Calculated properties

AlB2-type NbB2 (P6/mmm) by GGA-PBE → Debye temperature from elastic wave velocities 859.4 K [measured: Debye temperature = 617 K (calorimetric, low temperature, acoustic modes only convention, low-temperature heat capacity)]
ordered W0.5Mo0.5S2, nanosheet, same cell size and shape as WMoSe4 by GGA-PBEsol → electron affinity χ 4.84 eV
MgAl (Pm-3m, no. 221) by MEAM (force field) → total energy with respect to the CuPt structure type 1.96 meV per atom
Ga4Se3S (P3m1) by PBE+D3(BJ) → calculated lowest direct band-gap energy E_dir 0.952 eV
ZrN (P-6m2) by GGA-PBE (remark: doubtful: it includes the strain energy of another functional's geometry) → total energy with respect to the NiAs structure type 38.06 meV per atom
mercury(II) sulfate (HgSO4) (Pmn21, no. 31) by SevenNet-l3i5 (machine-learned potential) → ΔEf -1.01 eV atom⁻¹ [measured: formation enthalpy = -704.17 kJ/mol (298 K)]
α-quartz silicon(IV) oxide, +0.8% (0001) biaxial strain by GGA-PBE → lowest ω_opt(Γ) (< 0 if imaginary) 110.3 cm-1, ⟨ε∞⟩ 2.401 [measured: unstrained SiO2 (α-quartz, P3121): electronic permittivity = 2.4]
Ti2SiGe (C2/m) by r²SCAN → lattice parameter along the a axis 4.400 Å, lattice parameter b 3.669 Å, cell parameter along the c axis 7.562 Å, density 5.359 g/cm³, mean NN distance 2.610 Å, angle β between the conventional lattice vectors a and c 94.30 degrees
Lu2Ge2O5 (P-3m1) by GGA-PBEsol → me* 0.34 m₀
ordered Hf0.5Zr0.5N (P4/mmm, no. 123) by BLYP → V/N 12.4 A^3/atom
rhombohedral BiAlO3 (R3c, no. 161), -1.2% uniaxial strain parallel to [0001] by vdW-DF2 → hole effective mass mh* harmonically averaged over directions 1.397 m₀
FeNiB2 (Pmc21, no. 26), +1.5% (001) biaxial strain by GGA-PBEsol → longest Ni–X distance (X = first-shell neighbor) 2.152 Å, strain perpendicular to the (001) plane -1.474 %
ordered AlP0.6As0.4 (I-4m2, no. 119) by PET-OMat-S+D3(BJ) (machine-learned potential) (remark: without LO-TO splitting) → ω_max(Γ) 464 cm-1
CoNiSi4 (R-3m) by GGA-PBEsol → ΔEf -0.55 eV atom⁻¹
ordered W0.5Mo0.5Ge0.25Si1.75 (P4mm, no. 99), +2.4% biaxial strain in (001), no Poisson relaxation by PET-OMat-S (machine-learned potential) → E(ε) − E(0) 22.59 meV per atom, mean in-plane stress σ∥ (positive = tensile) 10.33 GPa
InCuSnBi (P3m1, no. 156) by LAK (remark: doubtful: it includes the strain energy of another functional's geometry) → ΔEf 0.20 eV atom⁻¹